First-principles data

Within r2SCAN meta-GGA, melt-quenched amorphous Mo$_{74}$Al$_{26}$ (remark: a learned potential made the glass) is found to have a density of 8.222 g/cm³, a mean coordination of 12.58, a mean bond length of 2.835 Å and a formation energy of 0.116 eV/atom.
amorphous Co69Y24B7 was studied in r2SCAN meta-GGA (remark: a learned potential made the glass), where its density equals 6.86 g/cm³.
glassy Zn$_{0.71}$Mg$_{0.29}$O was studied in r²SCAN+rVV10 (remark: a learned potential made the glass), where its density equals 4.749 g/cm³, its Young's modulus equals 91.338 GPa, its mean coordination of the cations equals 4.123, its mean bond length equals 1.983 Å and its formation energy equals -1.885 eV/atom.
melt-quenched amorphous Co$_{70}$B$_{16}$W$_{14}$ was studied in r2SCAN meta-GGA (remark: a learned potential made the glass), where its density equals 10.694 g/cm³, its mean coordination equals 12.145, its mean bond length equals 2.474 Å and its formation energy equals 0.117 eV/atom.
Within r²SCAN+rVV10, glassy ZnO-GeO$_{2}$-In$_{2}$O$_{3}$-SnO$_{2}$ (23.7 mol% GeO$_{2}$, 7.5 mol% In$_{2}$O$_{3}$ and 6.5 mol% SnO$_{2}$, balance ZnO) (remark: a learned potential made the glass) is found to have a density of 5.55 g/cm³.
Within r²SCAN+rVV10, glassy Hf$_{0.1}$Te$_{0.9}$O$_{2}$ (remark: a learned potential made the glass) is found to have a density of 5.85 g/cm³.
Within r2SCAN meta-GGA, melt-quenched amorphous Co$_{74}$B$_{20}$P$_{6}$ (remark: a learned potential made the glass) is found to have a density of 8.13 g/cm³.
Within r²SCAN+rVV10, glassy SiO$_{2}$-La$_{2}$O$_{3}$ (25 mol% La$_{2}$O$_{3}$, balance SiO$_{2}$) (remark: a learned potential made the glass) is found to have a density of 4.25 g/cm³.
amorphous Hf75Si9Zr9Ta7 oxide was studied in r²SCAN+rVV10 (remark: a learned potential made the glass), where its density equals 8.46 g/cm³.
Within a learned potential, glassy Si$_{0.65}$Sr$_{0.18}$Mg$_{0.17}$O$_{1.41}$N$_{0.16}$ is found to have a density of 2.939 g/cm³, a number density of 72.237 atoms/nm³ and a mean coordination of the cations of 4.654.
melt-quenched amorphous W$_{67}$Si$_{33}$ was studied in r2SCAN meta-GGA (remark: a learned potential made the glass), where its density equals 14.6 g/cm³.
Within r²SCAN+rVV10, glassy Si$_{0.91}$Sr$_{0.09}$O$_{0.59}$N$_{0.88}$ (remark: a learned potential made the glass) is found to have a density of 2.95 g/cm³.